formula & symmetry & system & functional & remark & result \\
\hline
ordered Al0.5In1.5O3 & #155 & R3 order with 38% unlike pairs & DFT (PBE) & doubtful & direction-averaged hole mass mh (harmonic mean) 4.591 m0 \\
HgMg5Se2Te4 & #156 & - & DFT (PBEsol) & - & direction-averaged hole mass mh (harmonic mean) 0.311 m0 \\
hexagonal BN & - & -2% biaxial strain in the (0001) plane & rev-vdW-DF2 & doubtful & direction-averaged hole mass mh (harmonic mean) 1.129 m0; E_strained − E_unstrained 25.78 meV/atom \\
GeZrO3 & #38 & - & DFT (PBE) & - & direction-averaged hole mass mh (harmonic mean) 0.863 m0 \\
SrPb3S2Se2 & R-3m & - & DFT (PBEsol) & - & direction-averaged hole mass mh (harmonic mean) 0.198 m0 \\
KAlF4 & I-4m2 & on the lattice of KGaF4 & DFT (PBEsol) & - & direction-averaged hole mass mh (harmonic mean) 4.026 m0 \\
Hf3N4 & Fd-3m & - & DFT (LDA) & - & direction-averaged hole mass mh (harmonic mean) 0.624 m0 \\
Sc2InAl2N5 & #166 & +4.5% shear strain between [11-20] and [1-100] & DFT (PBE) & doubtful & direction-averaged hole mass mh (harmonic mean) 0.946 m0 \\